Within DFT-r2SCAN, BeSSe4Zn4 [R3m] is found to have a lattice parameter a of 3.898 Å, a lattice parameter c of 47.86 Å, a calculated density of 4.893 g/cm³ and a mean distance to the closest neighbouring atom of 2.349 Å.